Calculated properties

Crystal & Symmetry & Theory & Remark & Unit cell dimension c [Å] \\
\hline
Cu2S & C2/m & rVV10 & doubtful & 6.636 \\